Computed values

Q: What does HISS give for the NbIr8 (110) surface (space group I4/mmm, tetragonal) (thickness t = 11.6 Å) (remark: doubtful: it includes the strain energy of another functional's geometry)?
A: The surface energy is 3.4 J/m².